First-principles data

At the ωB97M-V//ωB97X-D3(BJ) level, gaseous Se(SiMe3)F (name: fluoro(trimethylsilyl)selenium) shows a Se 4p AO contribution to the excess-electron MO (rearranged anion) of 95 % and an RMS radius of the excess-electron orbital in the rearranged anion of 1.6 Å.